{"formula": "magnesium iridium rhodium germanide (Mg4IrRhGe2)", "sg": "P-6m2, #187", "xc": "PBEsol", "DOS near E_F (about ±0.2 eV) [states/eV per atom]": 0.293, "modulus of rigidity (Hill average) [GPa]": 59.87, "Hill Young's modulus E_H [GPa]": 150.6, "elastic tensor component C11 [GPa]": 222.7, "elastic tensor component C12 [GPa]": 109.5, "elastic tensor component C13 [GPa]": 45.01}
{"formula": "La6In2Al intermetallic", "sg": "P-62m, #189", "case": "(10-10) facet, 21.9 Å film", "xc": "r2SCAN", "DOS near E_F (about ±0.2 eV) [states/eV per atom]": 1.355}
{"formula": "TiCoAl2", "sg": "R3m", "xc": "PBEsol", "DOS near E_F (about ±0.2 eV) [states/eV per atom]": 0.962, "Fermi velocity averaged over the Fermi surface [10⁵ m/s]": 2.260}
{"formula": "LaCo2AsN", "sg": "Cmcm, #63", "xc": "WC", "DOS near E_F (about ±0.2 eV) [states/eV per atom]": 0.759, "spin polarization P close to the Fermi level [%]": -8.43, "largest atomic spin magnetic moment [μB]": 0.699}
{"formula": "RhCu5 intermetallic", "sg": "R32, #155", "case": "(10-10) facet, 7.6 Å film", "xc": "r2SCAN", "DOS near E_F (about ±0.2 eV) [states/eV per atom]": 0.474}
{"formula": "Ni5Ga2Sb", "sg": "I4/mmm", "xc": "PBEsol", "remark": "doubtful: the average over energy may be far from the value at the Fermi level itself, and can even change the other way", "DOS near E_F (about ±0.2 eV) [states/eV per atom]": 0.534}
{"formula": "TaMn", "sg": "Pm-3m", "case": "(110) surface, 6.4 Å film", "xc": "optB88-vdW", "DOS near E_F (about ±0.2 eV) [states/eV per atom]": 1.013, "spin polarization P close to the Fermi level [%]": -39.28, "largest atomic spin magnetic moment [μB]": 1.401}
{"formula": "Ba2SnBi2 intermetallic", "sg": "P4/mbm, #127", "case": "(100) facet, 21.0 Å film", "xc": "r2SCAN", "remark": "doubtful", "DOS near E_F (about ±0.2 eV) [states/eV per atom]": 0.395}
{"formula": "Mg5Rh4In", "sg": "P4/mmm", "case": "(110) surface, 8.8 Å film", "xc": "HSE06", "DOS near E_F (about ±0.2 eV) [states/eV per atom]": 0.384}
{"formula": "MoIr4Cu3Al4 intermetallic", "sg": "C2, #5", "case": "(100) facet, 8.1 Å film", "xc": "PBEsol", "DOS near E_F (about ±0.2 eV) [states/eV per atom]": 0.577}
{"formula": "TiVWMn", "sg": "F-43m", "case": "(110) surface, 8.5 Å film", "xc": "HSE06", "DOS near E_F (about ±0.2 eV) [states/eV per atom]": 0.858}
{"formula": "Nb6VPd intermetallic", "sg": "I4/mmm, #139", "xc": "r2SCAN", "DOS near E_F (about ±0.2 eV) [states/eV per atom]": 0.904}
{"formula": "Nb4GaC2P", "sg": "P-6m2, #187", "xc": "v2-sregTM", "DOS near E_F (about ±0.2 eV) [states/eV per atom]": 0.372}
{"formula": "calcium platinum phosphide (CaPt3P)", "sg": "I4mm, #107", "case": "(100) facet, 8.0 Å film", "xc": "PBEsol", "DOS near E_F (about ±0.2 eV) [states/eV per atom]": 0.388}
{"formula": "Sc4FeZn3 intermetallic", "sg": "P4/mmm, #123", "case": "(110) facet, 11.3 Å film", "xc": "r2SCAN", "DOS near E_F (about ±0.2 eV) [states/eV per atom]": 0.800, "spin polarization P close to the Fermi level [%]": -14.72, "largest atomic spin magnetic moment [μB]": 2.855}
{"formula": "vanadium hafnium tantalum carbide (VHf2TaC4)", "sg": "R-3m, #166", "case": "(11-20) facet, 6.3 Å film", "xc": "HSE06", "DOS near E_F (about ±0.2 eV) [states/eV per atom]": 0.242}
{"formula": "Nb5Cu intermetallic", "sg": "P4/mmm, #123", "xc": "r2SCAN+SOC", "DOS near E_F (about ±0.2 eV) [states/eV per atom]": 0.960}
{"formula": "Y4SnTe4", "sg": "C2/m", "xc": "r2SCAN", "DOS near E_F (about ±0.2 eV) [states/eV per atom]": 0.066}
{"formula": "BaAg2Al intermetallic", "sg": "P6_3/mmc, #194", "xc": "v2-sregTM", "DOS near E_F (about ±0.2 eV) [states/eV per atom]": 0.573}
{"formula": "cadmium tin selenide (Cd4SnSe5)", "sg": "I4/mmm, #139", "case": "(100) facet, 6.0 Å film", "xc": "r2SCAN", "remark": "doubtful", "DOS near E_F (about ±0.2 eV) [states/eV per atom]": 0.267}
{"formula": "Ti3Ru intermetallic", "sg": "P4/mmm, #123", "xc": "PBEsol", "DOS near E_F (about ±0.2 eV) [states/eV per atom]": 1.263, "Fermi velocity averaged over the Fermi surface [10⁵ m/s]": 2.849}
{"formula": "Ti3In", "sg": "Pm-3m", "xc": "PBEsol+SOC", "DOS near E_F (about ±0.2 eV) [states/eV per atom]": 1.091}
{"formula": "Ca2HfIr3", "sg": "P63/mmc", "case": "(10-10) surface, 4.9 Å film", "xc": "vdW-DF-C09", "DOS near E_F (about ±0.2 eV) [states/eV per atom]": 0.782}
{"formula": "W2MoGe2Si4", "sg": "I4mm, #107", "case": "(110) facet, 9.1 Å film", "xc": "rev-vdW-DF2", "DOS near E_F (about ±0.2 eV) [states/eV per atom]": 0.561}